LuYOsCu (F-43m) / PET-MAD-S 1.6 (machine-learned potential) / formation enthalpy -0.32 eV atom⁻¹